{"formula": "Hf4ZrCN4", "sg": "I4mm", "case": "point defect O_N (site 1 of 4), 1 in 20", "xc": "DFT-r2SCAN", "substitution energy [eV]": -1.27}
{"formula": "Zn3Al", "sg": "I4/mmm", "case": "Ge substituting for Al, 1 in 8", "xc": "MS0", "remark": "doubtful: it includes the strain energy of another functional's geometry", "substitution energy [eV]": 0.50}
{"formula": "NiAs-type aluminum arsenide", "sg": "P63/mmc", "case": "point defect Si_Al, 1 in 18", "xc": "DFT-r2SCAN", "substitution energy [eV]": 1.22}
{"formula": "Zr3Te", "sg": "P4/mmm", "case": "Se substituting for Te, 1 in 8", "xc": "PET-MAD-S 1.6 (machine-learned potential)", "substitution energy [eV]": -0.17}
{"formula": "Mg2SiO4", "sg": "P-3m1", "case": "Bi substituting for Si, 1 in 6", "xc": "DFT-PBEsol", "substitution energy [eV]": 7.66}
{"formula": "Mo4GaSe8", "sg": "I-4m2", "case": "point defect Te_Se (3-fold site), 1 in 16", "xc": "r2SCAN+D3(BJ)-ATM", "remark": "doubtful: it includes the strain energy of another functional's geometry", "substitution energy [eV]": 0.81}
{"formula": "HfTi3C2N2", "sg": "P4mm", "case": "vanadium dopant on a titanium site (site 1 of 3), 1 in 12", "xc": "r2SCAN+rVV10", "substitution energy [eV]": 1.51}
{"formula": "InAl3P3Sb", "sg": "R3m", "case": "point defect Mg_Al (next to 4 P), 1 in 12", "xc": "r2SCAN+D3(BJ)-ATM", "substitution energy [eV]": 0.24}
{"formula": "MgPd7Sb2As2", "sg": "C2/m", "case": "P substituting for As, 1 in 8", "xc": "DFT-HSE06", "substitution energy [eV]": -0.18}
{"formula": "strontium orthostannate", "sg": "Cmce", "case": "point defect Te_Sn, 1 in 4", "xc": "DFT-r2SCAN", "remark": "doubtful", "substitution energy [eV]": 3.64}
{"formula": "CZTSe", "sg": "I-42m", "case": "point defect Ca_Sn, 1 in 4", "xc": "DFT-HSE06", "remark": "doubtful: it includes the strain energy of another functional's geometry", "substitution energy [eV]": -0.59}
{"formula": "GdBiO4", "sg": "C2/c", "case": "point defect Sb_Bi, 1 in 4", "xc": "DFT-r2SCAN", "substitution energy [eV]": -2.19}
{"formula": "GaSe", "sg": "P-6m2", "case": "Cd substituting for Se (site 2 of 2), 1 in 16", "xc": "rVV10", "remark": "doubtful", "substitution energy [eV]": 2.39}
{"formula": "delafossite YCuO2", "sg": "R-3m", "case": "Cd substituting for Cu, 1 in 7", "xc": "DFT-PBEsol", "substitution energy [eV]": 1.01}
{"formula": "Zr2TiMo3N6", "sg": "P312", "case": "point defect S_N, 1 in 18", "xc": "DFT (LDA)", "remark": "doubtful: it includes the strain energy of another functional's geometry", "substitution energy [eV]": 2.06}
{"formula": "SnGe3S2Te2", "sg": "Pm", "case": "point defect Al_Ge (next to 1 S), 1 in 12", "xc": "PET-OMAD-S (machine-learned potential)", "substitution energy [eV]": -0.68}
{"formula": "PtIn5", "sg": "Fmmm", "case": "Sn substituting for In (site 2 of 3), 1 in 20", "xc": "OFR2", "remark": "doubtful: it includes the strain energy of another functional's geometry", "substitution energy [eV]": 0.33}
{"formula": "Rh2ZnSn4", "sg": "R-3m", "case": "Ag substituting for Zn, 1 in 4", "xc": "DFT (LDA)", "remark": "doubtful: it includes the strain energy of another functional's geometry", "substitution energy [eV]": 0.10}
{"formula": "beta-Mn-type Mo3Al2C", "case": "point defect Cu_Mo, 1 in 12", "xc": "MS0", "remark": "doubtful: it includes the strain energy of another functional's geometry", "substitution energy [eV]": 0.75}
{"formula": "PuGa6", "sg": "P4/nbm", "case": "point defect Pb_Ga (5-fold site), 1 in 24", "xc": "PET-OMat-S (machine-learned potential)", "remark": "not the ground state", "substitution energy [eV]": 0.99}
{"formula": "NbCo2Cu", "sg": "Fm-3m", "case": "point defect Ni_Cu, 1 in 8", "xc": "DFT-r2SCAN", "substitution energy [eV]": 0.18}
{"formula": "L12 MnNi3", "case": "point defect Sn_Ni, 1 in 24", "xc": "DFT-r2SCAN", "remark": "doubtful", "substitution energy [eV]": 0.32}
{"formula": "ceria (cerium dioxide)", "case": "point defect Hf_Ce, 1 in 8", "xc": "SevenNet-0 (machine-learned potential)", "substitution energy [eV]": 0.29}
{"formula": "CuSn2", "sg": "Fm-3m", "case": "point defect Ga_Sn, 1 in 16", "xc": "DFT-HSE06", "remark": "doubtful", "substitution energy [eV]": -0.07}
{"formula": "BaInP", "sg": "Pnma", "case": "point defect Se_P, 1 in 8", "xc": "r2SCAN+D3(BJ)+SOC", "remark": "doubtful: it includes the strain energy of another functional's geometry", "substitution energy [eV]": -0.73}
{"formula": "Y3CuSiS7", "sg": "P63", "case": "point defect Te_S (site 1 of 3), 1 in 28", "xc": "DFT (LDA)", "remark": "doubtful: it includes the strain energy of another functional's geometry", "substitution energy [eV]": 2.00}
{"formula": "Y2TaPt9", "sg": "P4/mmm", "case": "point defect Gd_Y, 1 in 4", "xc": "SevenNet-l3i5 (machine-learned potential)", "substitution energy [eV]": 0.11}
{"formula": "Ta3NbW8", "sg": "P3m1", "case": "point defect Zr_Ta (next to 3 Nb and 5 W), 1 in 12", "xc": "DFT-PBEsol", "substitution energy [eV]": 0.60}
{"formula": "Y4Zr3O12", "sg": "P-1", "case": "point defect Ta_Zr (site 2 of 2), 1 in 6", "xc": "r2SCAN+rVV10", "remark": "doubtful: it includes the strain energy of another functional's geometry", "substitution energy [eV]": 3.24}
{"formula": "In2AlPSb2", "sg": "I-4m2", "case": "point defect Pb_Al, 1 in 5", "xc": "PET-OMat-S (machine-learned potential)", "substitution energy [eV]": 0.89}
{"formula": "Zr2AgAl", "sg": "P4/mmm", "case": "point defect Tl_Al, 1 in 8", "xc": "DFT-PBEsol", "substitution energy [eV]": 0.90}
{"formula": "Ge6S3SeTe2", "sg": "P1", "case": "point defect Bi_Te (site 1 of 2), 1 in 4", "xc": "DFT-PBEsol", "substitution energy [eV]": 0.94}